DFT results

* manganocolumbite (Nb2MnO6): r2SCAN+U rms displacement of Mn along the a axis at 298 K 0.078 Å, b-axis RMS displacement of Mn at 298 K 0.084 Å, rms displacement of Mn along c at 298 K 0.076 Å, rms displacement of Nb along the a axis at 298 K 0.064 Å, b-axis RMS displacement of Nb at 298 K 0.064 Å, rms displacement of Nb along c at 298 K 0.060 Å